First-principles data

gaseous Fe(cod), name: (1,5-cyclooctadiene)iron | r2SCAN-D4//ωB97X-D3(BJ) (remark: not checked against measurements) | vertical IP: 5.64 eV | adiabatic IP: 5.58 eV
gaseous Mg(SiMe3)2, name: bis(trimethylsilyl)magnesium | r2SCAN-D4//ωB97X-D3(BJ) (remark: not checked against measurements) | vertical IP: 6.84 eV | adiabatic IP: 6.35 eV | electron affinity (adiabatic): 0.64 eV | first VDE of the corresponding monoanion: 1.21 eV
gaseous PMe2(tBu), name: (tert-butyl)dimethylphosphine | CCSD(T)//ωB97X-D3(BJ) | vertical IP: 8.28 eV
gaseous SnMe3(NSi2H6), name: (disilylamido)trimethyltin | CCSD(T)//ωB97X-D3(BJ) (remark: not checked against measurements) | vertical IP: 8.98 eV | adiabatic IP: 8.42 eV
gaseous YCl3(NMe3), name: trichloro(trimethylamine)yttrium | B2GP-PLYP-D3(BJ)//ωB97X-D3(BJ) (remark: not checked against measurements) | vertical IP: 10.61 eV | IE_ad (cation made up of loosely associated fragments): 9.10 eV | electron affinity (adiabatic): 0.25 eV | first VDE of the corresponding monoanion: 0.78 eV